{"formula": "cubic RuNbP", "sg": "No. 216", "xc": "PET-OMat-S+D3(BJ) (machine-learned potential)", "longitudinal wave velocity of the polycrystalline aggregate [km s⁻¹]": 6.338, "shear sound speed (polycrystalline) [km s⁻¹]": 3.095, "θD from the mean sound velocity [K]": 408.4}
{"formula": "Pd3WSe5", "sg": "R3", "xc": "GGA-PBEsol", "C33 [GPa]": 134.1, "C44 [GPa]": 10.11, "Poisson's ratio from the Hill-averaged bulk and shear moduli": 0.407, "longitudinal wave velocity of the polycrystalline aggregate [km s⁻¹]": 3.714, "shear sound speed (polycrystalline) [km s⁻¹]": 1.468, "θD from the mean sound velocity [K]": 188.0}